compound  symmetry  case  functional  remark  result
GaCo$_{4}$Pt$_{4}$  I4/mmm, #139  -  GGA-PBEsol  -  C$_{13}$ 193.0 GPa; C$_{33}$ 330.2 GPa; C$_{44}$ 147.5 GPa; largest single-site spin moment (m$_{max}$) 1.780 Bohr magnetons; isotropic Poisson ratio (VRH) 0.309; polycrystalline longitudinal sound velocity 4.817 km s⁻¹
ScCsSSe  R3m, #160  -  DFT-LDA  -  C$_{13}$ 32.66 GPa; C$_{33}$ 115.6 GPa; C$_{44}$ 34.53 GPa; isotropic Poisson ratio (VRH) 0.252; polycrystalline longitudinal sound velocity 4.520 km s⁻¹; transverse sound velocity v$_{t}$ of the polycrystalline aggregate 2.601 km s⁻¹
Co2VSi2  I4/mmm  on the lattice of Co2ZrSi2  r²SCAN  -  C$_{13}$ 109.2 GPa; C$_{33}$ 235.2 GPa; C$_{44}$ 55.64 GPa; largest single-site spin moment (m$_{max}$) 2.080 Bohr magnetons; isotropic Poisson ratio (VRH) 0.307; polycrystalline longitudinal sound velocity 6.098 km s⁻¹
ScMgS$_{2}$  R$\bar{3}$m, #166  -  r²SCAN  -  C$_{13}$ 55.22 GPa; C$_{33}$ 160.5 GPa; C$_{44}$ 66.31 GPa; isotropic Poisson ratio (VRH) 0.230; polycrystalline longitudinal sound velocity 7.348 km s⁻¹; transverse sound velocity v$_{t}$ of the polycrystalline aggregate 4.350 km s⁻¹
LiCd2GaS4  I-4  -  GGA-PBEsol  -  C$_{13}$ 44.08 GPa; C$_{33}$ 68.18 GPa; C$_{44}$ 26.48 GPa; isotropic Poisson ratio (VRH) 0.333; polycrystalline longitudinal sound velocity 4.438 km s⁻¹; transverse sound velocity v$_{t}$ of the polycrystalline aggregate 2.219 km s⁻¹
CoAu$_{2}$MgC  P4/mmm, #123  constrained to the MgRh$_{2}$CoC lattice  r²SCAN  -  C$_{13}$ 173.0 GPa; C$_{33}$ 400.3 GPa; C$_{44}$ 39.76 GPa; largest single-site spin moment (m$_{max}$) 1.275 Bohr magnetons; isotropic Poisson ratio (VRH) 0.396; polycrystalline longitudinal sound velocity 5.346 km s⁻¹
Ga$_{2}$NiCo$_{2}$AuFe$_{2}$  P$\bar{4}$m2, #115  -  r²SCAN  doubtful: it relaxed to a cell whose proportions differ from the given one's by over 8%  C$_{13}$ 162.1 GPa; C$_{33}$ 222.8 GPa; C$_{44}$ 103.2 GPa; largest single-site spin moment (m$_{max}$) 3.108 Bohr magnetons; isotropic Poisson ratio (VRH) 0.331; polycrystalline longitudinal sound velocity 4.824 km s⁻¹
BeNi2Si  P4/mmm  -  HSE  -  C$_{13}$ 174.6 GPa; C$_{33}$ 270.0 GPa; C$_{44}$ 121.9 GPa; isotropic Poisson ratio (VRH) 0.343